{"compound": "O impurity in a Σ3 [1-10](112) symmetric tilt boundary of FCC Ir", "system": "interstitial, 1.38 solute atoms/nm²", "method": "r2SCAN + Landauer transport", "remark": "this method missed its lab check on pure metals' clean boundaries; may not be converged", "excess specific resistance relative to the clean boundary [fΩ m²]": -0.015, "resistance–area product (RA) [fΩ m²]": 0.560, "1 − T̄ (T̄ = mean electron transmission probability) [%]": 52.7, "Landauer conductance per unit area [×10¹⁵ S/m²]": 0.9420}
{"compound": "F at the Σ9 (114)[1-10] symmetric tilt grain boundary in bcc W", "system": "interstitial, 2.35 solute atoms/nm²", "method": "LAK + Landauer transport", "remark": "the same calculation in r2SCAN missed its lab check on pure metals' clean boundaries; the functionals differ widely on the added resistance; may not be converged", "excess specific resistance relative to the clean boundary [fΩ m²]": 0.57, "resistance–area product (RA) [fΩ m²]": 2.11, "1 − T̄ (T̄ = mean electron transmission probability) [%]": 61.8, "Landauer conductance per unit area [×10¹⁵ S/m²]": 0.2923}